## KVF$_{3}$ (potassium vanadium trifluoride) in Pm$\bar{3}$m, lattice parameters set to KMgF$_{3}$ values
DFT-PBEsol results
largest atomic spin magnetic moment: 2.540 μB

## TiCl$_{2}$ (titanium dichloride) in Fm$\bar{3}$m
DFT-PBE results
largest atomic spin magnetic moment: 1.636 μB

## TiNiSn in F-43m, on the lattice of HfNiSn
DFT-PBE results
largest atomic spin magnetic moment: 0.000 μB

## Zn$_{2}$CuO$_{3}$ in I4/mmm
PBEsol+D3(BJ) results
largest atomic spin magnetic moment: 0.001 μB